Computed values

Q: What does PET-MAD give for CsRh3PbS2 in R-3m (temperature: 1200)?
A: The mean linear thermal expansion coefficient from 300 to 1200 K by molecular dynamics with a universal interatomic potential is 17.6 ppm/°C and the α_max − α_min among the a, b and c axes (300 K to 1200 K, uMLIP-MD) is 25.2 ppm/°C.

Q: What does GGA-PBEsol give for MgZn7 in P-6m2 (wavelength: 532, thickness: 10)?
A: The minimum plasma energy over polarizations is 7.27 eV, the R at 532 nm is 88 %, the quasi-static Q_LSPR (−ε_1/ε_2) at 532 nm is 2.30, the CIE 1976 lightness (L*) is 95, the CIE a* is 0.00 and the b* is -1.

Task: estimate the PBEsol, Reuss's bound at 300 K result for ErMgGa3 in Imma.
Answer: PBEsol Reuss bulk modulus K_R at 300 K 67.3 GPa

Task: estimate the r2SCAN+rVV10 result for CaZn2P2 in P-3m1.
Answer: heat of formation -0.8 eV/atom

Task: estimate the r²SCAN result for NiSiP in P2_13.
Answer: heat of formation -0.1 eV/atom

Q: What does r2SCAN, of the electrons alone, at long wavelengths give for Cs2NaNbS4 in I-42m?
A: The birefringence magnitude is 0.011 and the refractive index is 1.949.

Task: estimate the r2SCAN+rVV10 result for CuZnSn3P5 in P1.
Answer: electron DOS mass 0.07 m_0, effective electron mass m_n* in the direction of lowest mass 0.07 m_0, electron effective mass in the heaviest direction 0.08 m_0, splitting between the lowest and next conduction bands at the conduction band minimum 2.01 eV, hole DOS mass 0.60 m_0 and lowest hole effective mass in any crystal direction 0.18 m_0

Q: What does r²SCAN give for Tc2B2C in P63/mmc?
A: The ρ is 8.23 g/cm3, the atomisation energy per atom is 6.79 eV/atom and the D(E_F) is 0.233 per eV per atom.

Task: estimate the the Bethe-Salpeter equation (on r2SCAN's bands, from G0W0's gap) result for Na2HfSe3 in P-31m (gap: G0W0).
Answer: calculated excitation energy of the lowest bright exciton (using the G0W0 quasiparticle gap) 2.89 eV

Q: What does r2SCAN+rVV10 give for LiAsF6·3H2O in P6_3mc?
A: The ρ is 2.65 g/cm3, the signed distance to the hull of all other phases (positive above) is -3 meV atom⁻¹ and the atomisation energy per atom is 3.72 eV/atom.

Task: estimate the GGA-PBEsol result for RaBaCu4As4 in Cmmm.
Answer: net magnetic moment μ 0.0 Bohr magnetons per atom

Task: estimate the r2SCAN+rVV10 result for CaAs in P6_3/mmc.
Answer: calculated band gap 0.0 eV

Task: estimate the HSE result for LiCu2VSe4 in P-42m.
Answer: calculated band gap 1.6 eV

Task: estimate the linear response in PBEsol result for pyrite-type platinum dibismuthide.
Answer: λ 0.25

Task: estimate the r²SCAN result for TcH in P63/mmc.
Answer: atomic volume 8 Å^3/atom

Q: What does r2SCAN+rVV10 give for CdZnSi2As4 in I-42m?
A: The heat of formation is -0.1 eV/atom.